1. one adsorbed Na atom on an Pd(100) substrate: DFT-PBEsol shortest interatomic distance to Pd at the top of the lowest hopping barrier 2.78 angstrom, elevation above the unadsorbed surface's outermost atom at the activated state of the easiest hop 2.36 angstrom, Bader charge at the transition state for the most favourable hop 0.83 e, Hirshfeld spin moment (absolute value) of the diffusing adatom at the top of the lowest hopping barrier 0.00 Bohr magnetons